crystal & symmetry & case & method & remark & result \\
\hline
zirconium rhodium palladium phosphide (Zr$_{4}$RhPdP$_{2}$) & Pm & - & HSE06 & doubtful: it includes the strain energy of another functional's geometry & enthalpy of formation -1.19 eV per atom \\
silver indium fluoride (AgIn$_{2}$F$_{7}$) & R$\bar{3}$m & - & LAK & - & calculated bandgap energy 1.20 eV \\
rhodium iron nickel oxide (RhFeNi$_{2}$O$_{6}$) & R3 & R3 chemical order, 50% hetero-pairs & r²SCAN & - & enthalpy of formation -1.19 eV per atom \\
HfWMn$_{4}$ intermetallic & P$\bar{3}$m1 & - & BLYP & - & mean atomic volume 13.6 Å³/atom \\